r²SCAN gives hexagonal Pd6Ge2Si (P-6) (+1.5% biaxial strain in the (0001) plane, other dimensions held) an average nearest-neighbour interatomic distance of 2.495 Å, a min. Pd–1NN distance of 2.439 Å and a largest Pd–ligand distance in the first coordination shell of 3.031 Å.

GGA-PBEsol gives orthorhombic Ni2Ag3Cu2Ga (Pmmm) (at 9 GPa) a volume per atom of 12.8 Å³/atom.